Simulation summary

| compound | space group | system | functional | remark | result | experimental value |
|---|---|---|---|---|---|---|
| LuYSi₂O₇ | C2, monoclinic | - | PBE0@PBE | - | computed lowest direct band-gap energy E_dir 7.601 eV | - |
| GaIn₃PSb₂As | Pmm2, orthorhombic | uniaxially strained by -2% along [001] | GGA-PBEsol | - | lattice constant a 4.362 Å; unit-cell parameter b 8.787 Å; unit-cell edge length c 6.035 Å; crystallographic density Dx 5.481 g/cm^3; average nearest-neighbor distance ⟨dNN⟩ 2.574 Å; shortest bond length from Ga to its first coordination sphere 2.537 Å | - |
| KNbCl₆ (potassium niobium chloride) | F4̄3m, cubic | ε_biax = +2.4% in the (001) plane | DFT-LDA | - | E_strained − E_unstrained 1.389 meV/atom; mean in-plane stress σ∥ (positive = tensile) 0.294 GPa | - |
| ZnCdSeTe | P3m1, trigonal | - | HSE | - | computed band gap 0.72 eV | - |
| BaSrHf₂O₆ (barium strontium hafnium oxide) | P4/mmm, tetragonal | - | GGA-PBEsol | - | lattice constant a 5.835 Å; unit-cell edge length c 4.124 Å; crystallographic density Dx 8.018 g/cm^3; average nearest-neighbor distance ⟨dNN⟩ 2.232 Å; shortest bond length from O to its first coordination sphere 2.062 Å; largest O–ligand distance in the first coordination shell 2.063 Å | - |
| InGa2As3 | Imm2 | - | GGA-PBEsol | - | lowest zone-center optical phonon frequency (negative if imaginary) 58.09 cm⁻¹ | - |
| intermetallic MnFeCo₆ | P4/mmm, tetragonal | uniaxially strained by -0.8% along [110] | DFT-LDA | - | lattice constant a 3.377 Å; unit-cell edge length c 6.813 Å; crystallographic density Dx 9.923 g/cm^3; average nearest-neighbor distance ⟨dNN⟩ 2.379 Å; shortest bond length from Fe to its first coordination sphere 2.379 Å; largest Fe–ligand distance in the first coordination shell 2.413 Å | - |
| SnWSe₂Te₂ | P3m1, trigonal | - | r²SCAN | doubtful: it includes the strain energy of another functional's geometry | enthalpy of formation -0.09 eV per atom | - |
| Na₂MnCoAs₂ (sodium manganese cobalt arsenide) | P4̄m2, tetragonal | ε_biax = +0.8% in the (110) plane | GGA-PBEsol | doubtful | net magnetization 0.25 μB/atom | - |
| rock-salt TlBr | Fm-3m | +2.4% uniaxial strain along [001] | GGA-PBE | - | lowest zone-center optical phonon frequency (negative if imaginary) 30.46 cm⁻¹; one-third of the trace of the high-frequency dielectric tensor 4.516 | unstrained TlBr (CsCl type, Pm-3m): electronic permittivity = 5.41 |
| In₃V₃N₈ (indium vanadium nitride) | P6̄, hexagonal | ε_biax = -1.6% in the (0001) plane | PET-OMat-S+D3(BJ) (machine-learned potential) | - | E_strained − E_unstrained 4.191 meV/atom; mean in-plane stress σ∥ (positive = tensile) -2.888 GPa | - |
| InAlAsP | Pmm2 | - | MACE-MPA-0 (machine-learned potential) | - | enthalpy of formation -0.38 eV per atom | - |
| In3Al2P3As2 | Cm | +0.75% biaxial strain in the (001) plane | GGA-PBEsol | - | largest Al–ligand distance in the first coordination shell 2.464 Å; εzz (z normal to the (001) plane) -0.671 % | - |
| Tl₃AsSe₃ | R3m, rhombohedral | - | SCAN | - | computed lowest direct band-gap energy E_dir 0.980 eV | band gap = 1.3 eV |
| intermetallic TiFePd₃Ni₃ | P4̄m2, tetragonal | - | SevenNet-l3i5 (machine-learned potential) | without LO-TO splitting | highest optical phonon frequency at Γ 245 cm⁻¹ | - |
| MgZnF₄ (magnesium zinc fluoride) | Cmmm, orthorhombic | - | SevenNet-0 (machine-learned potential) | - | Hill shear modulus 39.05 GPa; Hill Young's modulus EH 102.8 GPa | - |